Simulation summary

LAK run on Cr5Te8 in P-3m1 (remark: doubtful: it includes the strain energy of another functional's geometry) finished: formation energy = -0.31 eV per atom
PBE run on Ag6SiMoO8 in R3, No. 146, biaxially strained by +1.5% in the (10-10) plane finished: volume = 15.9 Å³ per atom